DFT results

- Hf6FeGa2 (P-62m): r2SCAN meta-GGA magnetic moment per atom 0.00 μB per atom
- Bi$_{24}$ZrSb$_{7}$Se$_{48}$ (P1): r2SCAN+rVV10 magnetic moment per atom 0.00 μB per atom
- CaAl2 (Imma): r2SCAN meta-GGA magnetic moment per atom 0.00 μB per atom
- Pt$_{5}$AlSb (P4/mmm): r2SCAN meta-GGA magnetic moment per atom 0.00 μB per atom